{"compound": "Al4HfZrC5", "space_group": "R3m", "method": "r2SCAN", "density of states within about 0.4 eV of the Fermi level [states/eV per atom]": 0.141}
{"compound": "Ga4NAs3", "space_group": "Cm, #8", "system": "substitutional Ge on the As site (site 2 of 3), 16.7% Ge-doped", "method": "rSCAN", "density of states within about 0.4 eV of the Fermi level [states/eV per atom]": 0.147}
{"compound": "PdAu intermetallic", "space_group": "R-3m, #166", "system": "substitutional Ag on the Au site, 25% Ag doping, in-plane biaxial strain of +0.8%, (0001) orientation (pseudocubic {111})", "method": "PBEsol", "remark": "doubtful", "density of states within about 0.4 eV of the Fermi level [states/eV per atom]": 0.599}
{"compound": "Sc9B3In2Sn", "space_group": "P-3m1", "method": "PBE", "remark": "doubtful", "density of states within about 0.4 eV of the Fermi level [states/eV per atom]": 0.646}
{"compound": "platinum silicide (Pt2Si3)", "space_group": "P63/mmc, #194", "system": "neutral Si-site vacancy (6-fold site), supercell size: 30 atoms", "method": "r2SCAN+rVV10", "density of states within about 0.4 eV of the Fermi level [states/eV per atom]": 0.286}
{"compound": "BaSn5 intermetallic", "space_group": "P6/mmm, #191", "system": "substitutional Sr on the Ba site, 25% Sr-doped", "method": "PBEsol", "remark": "doubtful", "density of states within about 0.4 eV of the Fermi level [states/eV per atom]": 0.494}
{"compound": "tin germanide (SnGe3)", "space_group": "R3m, #160", "system": "substitutional B on the Ge site (next to 1 Ge and 3 Sn), on 1 of 21 sublattice sites", "method": "PBEsol", "density of states within about 0.4 eV of the Fermi level [states/eV per atom]": 0.125}
{"compound": "zirconium molybdenum nitride (ZrMo2N3)", "space_group": "P6322, #182", "method": "LDA", "density of states within about 0.4 eV of the Fermi level [states/eV per atom]": 0.402}